Calculated properties

- tetragonal (P42/nmc) HfO2 with Be on 3.12% of the cation sites and compensating vacancies on 1.56% of the O sites, clamped to the polar phase's (111) plane at -2% biaxial strain, in its own lowest orientation, one quasi-random Hf31BeO63 cell: r2SCAN+rVV10 (remark: not checked against measurements; the tetragonal cell is distorted, and is tetragonal only on average) shortest edge length of the pseudo-cubic unit cell 5.064 Å, pseudocubic lattice parameter b_pc, with a_pc ≤ b_pc ≤ c_pc 5.064 Å, pseudocubic long-axis length 5.116 Å